Calculated properties

r2SCAN gives monoclinic Al5PAs4 [#8] a mean distance from the Al site to its 4 nearest neighbours of 2.440 Å.